crystal & symmetry & method & result & lab value \\
\hline
orthorhombic OsCeSi2 & Cmcm & PBE & calculated E_gap 0.00 eV & - \\
orthorhombic Fe2RbF7 & Ima2 & r²SCAN+U & ρ 3.76 g/cm^3; energy above the convex hull of competing phases 1 meV per atom & - \\
rhombohedral Li2BeH4 (lithium tetrahydroberyllate) & R-3 & G0W0 from r²SCAN & calculated difference between the direct and fundamental G0W0 band gaps without excitonic effects 0.08 eV & - \\
HgSe & Pnma & PBE & formation energy from the elements -0.17 eV atom⁻¹ & HgSe (α, F-43m): formation enthalpy -57.011 kJ/mol (298 K) \\